First-principles data

the reaction Ru(EtCp)(dmpd)* → Ru(CH3C(CH)CHC(CH2)CH3)(EtCp)* + H* on Ru(10-15) precovered with 5.9 CO per nm² (1.69 nm² cell, dmpd: 2,4-dimethylpentadienyl) was studied in optB88-vdW//rev-vdW-DF2 (remark: the same calculation in rev-vdW-DF2 missed its lab check on clean surfaces' barriers; the barrier may be too high, as the path starts above the reactants' lowest state; any barrier to entering the layer is left out), where its transition-state energy relative to the gas-phase reactant equals -3.50 eV.
the Mo(N(CH3)2)4* → Mo(N(CH3)2)3* + N(CH3)2* step on O-covered Mo(321) (10.8 O atoms per nm²) (1.67 nm² cell) was studied in r2SCAN+rVV10//rev-vdW-DF2 (remark: the same calculation in rev-vdW-DF2 missed its lab check on clean surfaces' barriers; the barrier may be far too high, as the path may not begin at the reactant's lowest pose; the layer rearranges into a higher form than its reference, and a lower one may exist), where its transition-state energy relative to the gas-phase reactant equals -2.90 eV.
the step HCOOH* → CHOH* + O* on hfac-precovered Rh(111) (1.3 hfac/nm²) (1.57 nm² cell, hfac: hexafluoroacetylacetonate) was studied in RPBE//rev-vdW-DF2 (remark: the barrier may be too high, as the path starts above the reactants' lowest state; any barrier to entering the layer is left out), where its transition-state energy relative to the gas-phase reactant equals 1.22 eV.
Within rev-vdW-DF2, the reaction H2* → 2 H* on Ir(111) precovered with 7.8 NH per nm² (1.03 nm² cell) (remark: this method missed its lab check on clean surfaces' barriers; the layer has a lower arrangement that the search missed; the barrier may be too high, as the path starts above the reactants' lowest state; counts from the reactant's rearranged layer; the top may be too high, as its layer is in a higher form than the reactant's; the saddle is mainly another motion than the bond's breaking) is found to have a transition-state energy relative to the gas-phase reactant of 0.52 eV.